V4Ni2O9 (Cc, #9) was studied in Meep, on r2SCAN+U with the gap of HSE06, where its wire-grid extinction ratio at 365 nm equals 1.9 dB and its wire-grid transmittance at 365 nm equals 90 %. Sc3Ni4Ge4 (Immm) was studied in Meep, on r2SCAN, where its wire-grid extinction ratio at 365 nm equals 25.8 dB and its wire-grid transmittance at 365 nm equals 65 %. Within Meep, on r2SCAN, Pr3KTe4 (P6_3/mmc, #194) is found to have a wire-grid extinction ratio at 365 nm of 12.8 dB and a wire-grid transmittance at 365 nm of 74 %. Within Meep, on r2SCAN, TbNd6Te8 (Fm-3m, #225) is found to have a wire-grid extinction ratio at 365 nm of 12.8 dB and a wire-grid transmittance at 365 nm of 74 %.